monoclinic BS3Y (space group No. 12); DD-RSH-CAM; calculated band gap: 2.67 eV
monoclinic GeS2Se2Sn5Te2 (space group No. 8); MACE-MPA-0 (machine-learned potential) (remark: doubtful: the cell and its end members may not have kept one structure); mixing enthalpy with respect to Cm Ge3SSeTe and Cm Sn3SSeTe: 10.94 meV per atom
rhombohedral Cd4MgS3Te2 (space group No. 160); HISS+SOC; calculated band gap: 0.85 eV
Mg2SiS4 (space group I-42m); OFR2; volume: 22.7 A^3/atom
trigonal Al6AsP2Sb3 (space group No. 156), lattice fixed to that of Ga6P2AsSb3; r2SCAN (remark: without LO-TO splitting); top zone-centre optical mode: 447 cm-1
Cd2Pb2SnS5 (space group R3m); r2SCAN (remark: doubtful); me*: 0.23 m0
Tl2VF6 (space group Fm-3m), +0.8% uniaxial strain along [111]; PBEsol+SOC; highest spin magnetic moment among all atomic sites: 0.962 μ_B; largest absolute orbital contribution to an atom's magnetic moment: 0.068 μ_B
orthorhombic O8Se3Te (space group No. 40), uniaxial [010] strain of -3%; rVV10; total energy per atom referenced to zero strain: 1.238 meV per atom; tension-positive uniaxial stress: -0.879 GPa